| crystal | space group | system | theory | remark | activation barrier Ea for dissociative adsorption of N2(g) calculated with the r2SCAN functional [eV] | energy barrier for N2 dissociation from the molecularly adsorbed state (r²SCAN) [eV] | ETS for N2 dissociation in r2SCAN [eV] | DFT-r2SCAN energy of side-by-side N2 dissociation products [eV] |
|---|---|---|---|---|---|---|---|---|
| ReGa2 | No. 70 | (001) facet | r²SCAN | on (001), next to Ga and Re | 1.06 | 2.11 | 1.056 | -0.91 |